DFT results

Q: What does DFT-HSE06 give for the SrAs₂O₄ (100) surface [C2, monoclinic] (outermost layer 2 As, subsurface 2 O, from the bulk band edges)?
A: The ionisation energy is 6.62 eV.

Task: estimate the DFT-HSE06 result for the Ba₂ZnAs₂ (010) surface [Ibam, orthorhombic] (outermost layer Ba, subsurface As, from the bulk band edges).
Answer: ionisation energy 2.92 eV

Q: What does DFT-HSE06 give for the (001) surface of Ag2CdSiTe2Se2 [C2] (ending in half a plane of Cd over Te, from the bulk band edges)?
A: The ionisation energy is 5.67 eV.

Task: estimate the DFT-r2SCAN result for the (210) surface plane of SnS₂ (tin(IV) sulfide) [Fd3̄m, cubic] (outermost layer 0.5 S (out of SnS₂), subsurface SnS₁.₅ (out of SnS₂) and SnS₂, from the bulk band edges).
Answer: ionisation energy 6.52 eV
When SnS2 (P-3m1) is measured, the ionisation energy is 6.44 eV (single crystal, 300 K, slight surface contamination, possible band bending, XPS).

Task: estimate the r2SCAN+rVV10 result for the ordered MgSe₀.₇₅S₀.₂₅ (100) surface [Pmn2₁, orthorhombic] (outermost layer Mg₂SeS, subsurface Mg₂Se₂, from the bulk band edges).
Answer: ionisation energy 6.52 eV

Q: What does DFT-HSE06 give for the BaNi(SO₄)₂ (100) surface [C2/m, monoclinic] (outermost layer O, subsurface O and S, from the bulk band edges)?
A: The ionisation energy is 8.83 eV.

Task: estimate the DFT-HSE06 result for the (0001) surface of Ba3(BO3)P [P63/mmc] (ending in half a plane of P over Ba, from the bulk band edges).
Answer: ionisation energy 4.59 eV

Q: What does DFT-r2SCAN give for the (001) surface of SrGaH5 [Pnma] (ending in H (out of GaH3) over GaH2 (out of GaH3) and 2 H, from the bulk band edges)?
A: The ionisation energy is 6.35 eV.

Task: estimate the DFT-r2SCAN result for the (001) surface of Sr3V2H2O5 [Immm] (ending in O over Sr, from the bulk band edges).
Answer: ionisation energy 1.94 eV

Q: What does DFT-r2SCAN give for the (100) surface of Zn3Mo2O9 [P21/m] (ending in 2 O over O, Zn and Mo, from the bulk band edges)?
A: The ionisation energy is 7.22 eV.

Q: What does DFT-r2SCAN give for the (001) surface of YCuS2 [Pnma] (ending in Cu over half a plane of S and 2 Y, from the bulk band edges)?
A: The ionisation energy is 5.52 eV.

Task: estimate the DFT-r2SCAN result for the (111) surface of NiGaCr4Se8 [F-43m] (ending in Ga over 4 Se, from the bulk band edges).
Answer: ionisation energy 5.95 eV